First-principles data

optB88-vdW predicts that CsRbHg₃Sn₂S₈ (P1, triclinic) has an excess enthalpy over a mechanical mixture of P1̄ Cs₂Hg₃Sn₂S₈ and P1̄ Rb₂Hg₃Sn₂S₈ of 0.941 meV atom⁻¹.